DFT results

According to r2SCAN, He trapped at a vacancy of Ru in RuSi (Pm-3m) (He next to 8 Si and 6 Ru) has a vibrational energy ħω of He in the fixed host (lowest of three modes) of 78 meV, a vibrational energy ħω of He in the fixed host (middle of three modes) of 78 meV and a vibrational energy ħω of He in the fixed host (highest of three modes) of 78 meV.
At the r2SCAN level, one He atom captured by the Co monovacancy in cubic CoSi (P2₁3, No. 198) (He with 7 Si and 6 Co neighbors) shows a vibrational energy ħω of He in the fixed host (lowest of three modes) of 81 meV, a vibrational energy ħω of He in the fixed host (middle of three modes) of 81 meV and a vibrational energy ħω of He in the fixed host (highest of three modes) of 88 meV.